First-principles data

monoclinic NaBiO2 (C2/c, #15) by r²SCAN, averaged at 300 K -> average hole effective mass 0.90 m_0
Rb2HgTe2 (Ibam) by r²SCAN+rVV10, averaged at 300 K -> average hole effective mass 1.48 m_0
orthorhombic LiMnP (Fddd, #70) by r²SCAN+rVV10, averaged at 300 K -> average hole effective mass 1.16 m_0
orthorhombic CuNbS3 (Pnma, #62) by r²SCAN+rVV10, averaged at 300 K -> average hole effective mass 1.13 m_0